First-principles data

Calculations on an iron-for-cobalt substitution in Ni3CoNb2 (P63/mmc) (on 1 of 6 sublattice sites) with r2SCAN+rVV10 (remark: doubtful: it includes the strain energy of another functional's geometry) yield an energy of substitution of 0.0 eV.
Calculations on a hafnium-for-titanium substitution in Cu4PtTi (F-43m) (on 1 of 4 sublattice sites) with PET-OMat-S (machine-learned potential) yield an energy of substitution of -0.8 eV.
With PBEsol+D3(BJ), we obtain for As substituting for Sb in Ga4SnSb2Se (I-42m) (1 in 10) (remark: doubtful: it includes the strain energy of another functional's geometry) an energy of substitution of -0.4 eV.
With hybrid DFT (HSE06), we obtain for Ru substituting for Te in α-TeO2 (P41212) (1 in 8) an energy of substitution of 1.4 eV.
Calculations on a tungsten-for-titanium substitution (site 1 of 2) in Mo3NbTi2N6 (R3) (on 1 of 8 sublattice sites) with DFT (r2SCAN) (remark: doubtful) yield an energy of substitution of 2.8 eV.
Calculations on a bismuth-for-tin substitution in kesterite SnCu2BeSe4 (on 1 of 4 sublattice sites) with DFT (r2SCAN) yield an energy of substitution of 1.1 eV.
With HSE06+D3(BJ), we obtain for a bromine-for-sulfur substitution in HfSTe (P21/m) (on 1 of 8 sublattice sites) (remark: doubtful: it includes the strain energy of another functional's geometry) an energy of substitution of 0.6 eV.
Calculations on As substituting for Sb in Ba2Au4Ga3Sb (P-4m2) (1 in 4) with PET-MAD-S 1.6 (machine-learned potential) yield an energy of substitution of 0.1 eV.
Calculations on a bromine-for-selenium substitution in TlAg2NaSe2 (P-3m1) (on 1 of 18 sublattice sites) with SCAN+rVV10 (remark: doubtful: it includes the strain energy of another functional's geometry) yield an energy of substitution of 0.0 eV.
Calculations on a germanium-for-phosphorus substitution (next to 4 In) in GaInPAs (P-4m2) (on 1 of 8 sublattice sites) with DFT (r2SCAN) yield an energy of substitution of 1.5 eV.
With optB86b-vdW, we obtain for a manganese-for-nickel substitution (next to 1 Ge, 3 Ni, 6 Ru and 4 Si) in Ni5Ru2Ge2Si2 (P3m1) (on 1 of 15 sublattice sites) (remark: doubtful: it includes the strain energy of another functional's geometry) an energy of substitution of 0.5 eV.
With MS-B86bl, we obtain for a titanium-for-niobium substitution in V2Nb (Fd-3m) (on 1 of 8 sublattice sites) (remark: doubtful: it includes the strain energy of another functional's geometry) an energy of substitution of 0.4 eV.
With SOGGA, we obtain for a gold-for-palladium substitution in In4PdSr (P21/m) (on 1 of 4 sublattice sites) (remark: doubtful: it includes the strain energy of another functional's geometry) an energy of substitution of 0.4 eV.
Calculations on Sn substituting for In in In4PAs2Sb (I-42m) (1 in 16) with DFT (PBEsol) yield an energy of substitution of 0.7 eV.
With rev-vdW-DF2, we obtain for a copper-for-tin substitution in Nb2ZrSnS8 (P3m1) (on 1 of 4 sublattice sites) (remark: doubtful: it includes the strain energy of another functional's geometry) an energy of substitution of 1.9 eV.
Calculations on Cd substituting for In in SrInB2O6 (R-3) (1 in 4) with PET-OMat-S (machine-learned potential) yield an energy of substitution of 2.6 eV.